Computed values

Calculations on the gas-phase dissociative ionization e⁻ + BH2(SMe) → BH2⁺ + SMe + 2 e⁻ with CCSD(T)//ωB97X-D3(BJ) (remark: not checked against measurements) yield an Eth (thermochemical, 0 K) of 12.97 eV.
Calculations on a freestanding (110) thin film (t = 0.89 nm) of molybdenum (Im-3m) (4 atomic layers, 300 K, current along [1-1-1], by projection on atomic spheres) with r2SCAN yield a relative contribution of atomic layer 1 from the top to the ballistic conductance of 32.3 % and a relative contribution of atomic layer 2 from the top to the ballistic conductance of 17.7 %.
With r2SCAN + T-matrix and Boltzmann transport, we obtain for O_i in gallium phosphide (neutral, 1e20 defects/cm³) (remark: this method missed its lab check; rough, as an atom is too loosely held to be harmonic) a lattice thermal conductivity (T = 300 K, boundary mean free path Λb = 20 nm) of 6.69 W/m-K, a lattice thermal conductivity (T = 300 K, boundary mean free path Λb = 100 nm) of 15.3 W/m-K and a lattice thermal conductivity (T = 300 K, boundary mean free path Λb = 1000 nm) of 31.9 W/m-K.
Calculations on the gas-phase reaction Ir(acac)(chd) + NH3 → Ir(NH2)(chd) + Hacac (acac: acetylacetonato, chd: 1,3-cyclohexadiene) with ωB97M-V//PBE0-D3(BJ) (remark: not checked against measurements) yield a reaction enthalpy change, ΔH_rxn (298 K) of 106.2 kJ mol⁻¹, a Gibbs free energy of reaction at 298 K and 1 bar of 91 kJ mol⁻¹, a Gibbs free energy of reaction at 500 K and 1 bar of 79 kJ mol⁻¹ and a Gibbs free energy of reaction at 700 K and 1 bar of 67 kJ mol⁻¹.
With ωB97X-D3(BJ), we obtain for gaseous [(ZnBr2)2]⁺ (doublet, cation of: zinc dibromide dimer) a zero point energy (ZPE) of 0.108 eV, a harmonic frequency of the softest vibrational mode of 14 1/cm and a highest harmonic vibrational frequency of 370 1/cm.
With harmonic transition-state theory on RPBE//rev-vdW-DF2, we obtain for the reaction TaCp(CO)2* → TaCp(CO)* + CO* on Si-terminated TaSi2(10-12) (remark: the surface itself rearranges; the barrier may be too low, as DFT didn't follow the whole path) a log10 of the rate constant of the forward reaction in s⁻¹ at 200 °C of 9.5, a log10 of the rate constant of the forward reaction in s⁻¹ at 300 °C of 10.2, a log10 of the rate constant of the forward reaction in s⁻¹ at 400 °C of 10.7 and a log10 of the site-normalized backward rate constant in s⁻¹ at unit coverages, 300 °C of 7.1.
Calculations on the removal of one surface atom as MgF2(g) on MgO(111) (fluorinated, initial bridging F: 13.1 nm⁻², O replaced: 3.3 nm⁻², 2 F added per O removed) (0.92 nm² cell) with HSE06//r2SCAN+rVV10 (remark: not checked against measurements; a rebuilt layer, which a real surface needn't reach; an upper bound) yield a ΔE_removal at the most favorable site found, with any ligands drawn from the surface of 3.96 eV.
Calculations on Sr and Ge co-doped wurtzite GaN (16.7% and 16.7% of cation sites, respectively) (stress-free, one quasi-random Ga32Sr8Ge8N48 cell, single domain) with r2SCAN+rVV10 (remark: not checked against measurements; linear only in small strains) yield an elastic constant C11 of 251 GPa, an elastic constant C12 of 112 GPa, an elastic constant C13 of 79 GPa, an elastic constant C33 of 214 GPa and an elastic constant C44 of 66 GPa.